With DFT (LDA), we obtain for Hf4CN3 (space group No. 221) (remark: doubtful: it includes the strain energy of another functional's geometry) an E_mix (ref. HfC and HfN, both Fm-3m) of -38.23 meV per atom.